First-principles data

According to PBE, TaVN2 (P-6) (uniaxial ε_[1-100] = +1.5%, ε⊥ = 0) has a D(E) averaged from about 0.4 eV below to about 0.4 eV above EF of 0.252 states/eV per atom, a total energy per atom referenced to zero strain of 3.450 meV/atom and a uniaxial stress σ (positive in tension) of 7.108 GPa.